Zn4S3O in P-43m; LDA (remark: doubtful: it includes the strain energy of another functional's geometry); E_mix (ref. ZnO and ZnS, both F-43m): 73.69 meV atom⁻¹
Zn4SO3 in P-43m; LDA+U (remark: doubtful: it includes the strain energy of another functional's geometry); E_mix (ref. ZnO and ZnS, both F-43m): 81.55 meV atom⁻¹